Relaxed structures from a DFT study of a free-standing (001) film of 6 cation layers cut from tetragonal (P42/nmc) Hf0.5Zr0.5O2; indexed on a 3.6 × 3.6 × 5.2 Å cell, Hf and Zr in alternate planes, with 1 × (3 O replaced by 2 N) on each face per 26 Å² cell

They can include metastable forms, forms that only their symmetry keeps from distorting, and reference structures, such as a clean host or a free molecule. Many lattices were held, and may come from another functional. Learned potentials proposed many of the starting structures, and made any amorphous part.

A film (6 Hf, 4 N, 18 O and 6 Zr atoms), relaxed in r2SCAN+rVV10:
34
Lattice="5.0628 0 0 0 5.0632 0 0 0 29.2" pbc="T T F"
O 0.98 1.232 7.022
Zr 2.236 0.278 8.277
Hf 0.034 2.323 8.401
O 1.527 3.585 8.73
N 3.597 1.345 9.228
O 3.923 3.893 9.408
N 1.097 1.185 9.722
Zr 2.481 2.704 10.502
Hf 4.715 0.17 10.835
O 0.797 3.565 11.447
O 3.402 1.429 11.86
O 3.427 3.954 12.102
O 0.79 1.047 12.482
Hf 4.768 2.693 13.126
Zr 2.366 0.159 13.439
O 1.043 3.76 14.246
O 3.862 1.266 14.37
O 3.606 3.809 14.709
O 1.456 1.11 15.128
Hf 4.984 4.966 15.747
Zr 2.629 2.477 16.057
O 4.274 1.509 16.82
O 1.306 3.96 16.998
O 3.855 3.959 17.302
O 1.782 1.578 17.843
Hf 0.081 2.695 18.381
Zr 2.607 4.915 18.679
N 4.162 1.211 19.486
O 1.392 3.541 19.795
N 3.94 3.76 19.949
O 1.76 0.824 20.482
Hf 0.007 0.069 20.848
Zr 3.026 2.282 20.873
O 4.17 1.253 22.178

A film (6 Hf, 4 N, 18 O and 6 Zr atoms), relaxed in r2SCAN+rVV10:
34
Lattice="5.0628 0 0 0 5.0632 0 0 0 29.1" pbc="T T F"
O 1.294 1.345 7.003
Zr 2.247 0.072 8.255
Hf 0.205 2.286 8.381
O 3.984 0.827 8.712
N 1.152 3.796 9.228
O 3.672 3.519 9.301
N 1.347 1.215 9.701
Hf 4.858 4.925 10.449
Zr 2.35 2.713 10.783
O 4.135 1.63 11.314
O 1.073 4.067 11.862
O 3.621 4.036 12.011
O 1.608 1.664 12.533
Hf 4.868 2.64 13.059
Zr 2.331 5.023 13.412
O 4.166 0.964 13.96
O 1.065 3.63 14.456
O 3.614 3.634 14.62
O 1.63 0.935 15.17
Hf 4.871 5.007 15.676
Zr 2.357 2.624 16.036
O 4.181 1.64 16.593
O 1.096 4.047 17.07
O 3.645 4.057 17.211
O 1.63 1.67 17.821
Hf 4.914 2.73 18.306
Zr 2.371 4.938 18.641
N 3.967 1.224 19.398
O 1.149 3.544 19.787
N 3.708 3.781 19.856
O 1.553 0.824 20.438
Hf 4.852 0.076 20.775
Zr 2.81 2.298 20.79
O 3.955 1.275 22.097
